Simulation summary

Calculations on substitutional yttrium on an tantalum site in a-Ni50Ta50 (mean across local environments, one per site) with r2SCAN (remark: a learned potential made the glass) yield a Bader charge of Y of 1.30 e, a Bader volume of Y of 13.2 Å³, a magnetic moment of Y of 0 μB and a distance from Y to its nearest atom of 2.59 Å. Calculations on Y on Ta's site in amorphous Ta50C25N25 (mean over sites) with r2SCAN (remark: a learned potential made the glass) yield a Bader charge of Y of 1.64 e, a Bader volume of Y of 12.4 Å³, a magnetic moment of Y of 0 μB and a distance from Y to its nearest atom of 2.23 Å.